[r2SCAN+rVV10 + harmonic transition-state theory on rescaled r2SCAN geometries and vibrations] divanadium nitride (P-31m), interstitial F (F_i) diffusion, slowest axis ∥ [001] (remark: not checked against measurements; reaching this path from the most stable site may cost more): log10 of the diffusivity in m²/s (100 °C) = -35.2, log10 of the diffusivity in m²/s (400 °C) = -22.3, log10 of the diffusivity in m²/s (800 °C) = -16.4, activation energy of diffusion (Arrhenius slope at 400 °C) = 2.14 eV, log10 of the diffusion prefactor D0 in m²/s (400 °C) = -6.3
[r2SCAN+rVV10 + harmonic transition-state theory on rescaled r2SCAN geometries and vibrations] titanium disilicide (Cmcm), interstitial P (P_i) diffusion, parallel to [001], the direction of highest diffusivity, at equilibrium P replaces one Si and pushes it off its site (remark: not checked against measurements; the lowest interstitial has a host atom off its site, which may take a high barrier to reach; in the undisturbed crystal it would dissolve less, bind to vacancies more strongly and perhaps move faster; one saddle of the network is mostly a move of host atoms, with an assumed prefactor; a lower path may have been missed; most of the impurity would be trapped at vacancies, so a measured diffusivity would be lower; reaching this path from the most stable site may cost more): log10 of the diffusivity in m²/s (100 °C) = -18.9, log10 of the diffusivity in m²/s (400 °C) = -13.7, log10 of the diffusivity in m²/s (800 °C) = -11.4, activation energy of diffusion (Arrhenius slope at 400 °C) = 0.85 eV, log10 of the diffusion prefactor D0 in m²/s (400 °C) = -7.4
[r2SCAN + harmonic transition-state theory] molybdenum monophosphide (P-6m2), interstitial F (F_i) diffusion, along [001], the fastest diffusion direction (remark: not checked against measurements): log10 of the diffusivity in m²/s (100 °C) = -41.0, log10 of the diffusivity in m²/s (400 °C) = -25.1, log10 of the diffusivity in m²/s (800 °C) = -17.8, activation energy of diffusion (Arrhenius slope at 400 °C) = 2.63 eV, log10 of the diffusion prefactor D0 in m²/s (400 °C) = -5.4
[r2SCAN+rVV10 + harmonic transition-state theory on rescaled r2SCAN geometries and vibrations] TaN (P-62m), C migration by the interstitial mechanism, at rest C takes a site of N and pushes that atom out, in the fastest direction, along [001] (remark: not checked against measurements; the lowest interstitial has a host atom off its site, which may take a high barrier to reach; in the undisturbed crystal it would dissolve less, bind to vacancies much more strongly and perhaps move faster; one saddle of the network is mostly a move of host atoms, with an assumed prefactor; a lower path may have been missed; most of the impurity would be trapped at vacancies, so a measured diffusivity would be lower; reaching this path from the most stable site may cost more): log10 of the diffusivity in m²/s (100 °C) = -72.9, log10 of the diffusivity in m²/s (400 °C) = -43.6, log10 of the diffusivity in m²/s (800 °C) = -30.0, activation energy of diffusion (Arrhenius slope at 400 °C) = 4.86 eV, log10 of the diffusion prefactor D0 in m²/s (400 °C) = -7.3
[PBEsol + harmonic transition-state theory on rescaled r2SCAN geometries and vibrations] one additional C atom incorporated in an amorphous Ta4N5 matrix, without quantum tunnelling, averaged across cells (remark: not checked against measurements; a most stable site has a host atom moved to another place, and a lower one may have been missed; an unconverged hop may be higher; a cell of the glass isn't fully settled; the settled glass's own saddles weren't calculated, which makes the barrier unsure; for H in metallic glasses such barriers are mostly above the measured ones; a learned potential made the glass; may be off by several orders of magnitude): log10 of the diffusivity in m²/s (25 °C) = -70.9, log10 of the diffusivity in m²/s (100 °C) = -58.0, log10 of the diffusivity in m²/s (400 °C) = -35.2
[r2SCAN+rVV10 + harmonic transition-state theory on rescaled r2SCAN geometries and vibrations] ruthenia (P42/mnm), interstitial He (He_i) diffusion, along [001], the fastest diffusion direction (remark: not checked against measurements; run without spin, though r2SCAN would give the crystal moments; rough, as the barrier is comparable to kT): log10 of the diffusivity in m²/s (100 °C) = -8.1, log10 of the diffusivity in m²/s (400 °C) = -7.5, log10 of the diffusivity in m²/s (800 °C) = -7.3, activation energy of diffusion (Arrhenius slope at 400 °C) = 0.09 eV, log10 of the diffusion prefactor D0 in m²/s (400 °C) = -6.8
[PBEsol + harmonic transition-state theory on rescaled r2SCAN geometries and vibrations] cobalt monosilicide (P213), interstitial H (H_i) diffusion, over-barrier hopping only (remark: not checked against measurements; one hop wasn't confirmed by a DFT saddle, so a barrier may be higher): log10 of the diffusivity in m²/s (100 °C) = -19.6, log10 of the diffusivity in m²/s (400 °C) = -13.4, log10 of the diffusivity in m²/s (800 °C) = -10.5, activation energy of diffusion (Arrhenius slope at 400 °C) = 1.03 eV, log10 of the diffusion prefactor D0 in m²/s (400 °C) = -5.7
[RPBE + harmonic transition-state theory on rescaled r2SCAN geometries and vibrations] WSi2 (I4/mmm), N migration by the interstitial mechanism, in the fastest direction, within the (001) plane (remark: not checked against measurements): log10 of the diffusivity in m²/s (100 °C) = -18.1, log10 of the diffusivity in m²/s (400 °C) = -13.0, log10 of the diffusivity in m²/s (800 °C) = -10.7, activation energy of diffusion (Arrhenius slope at 400 °C) = 0.83 eV, log10 of the diffusion prefactor D0 in m²/s (400 °C) = -6.8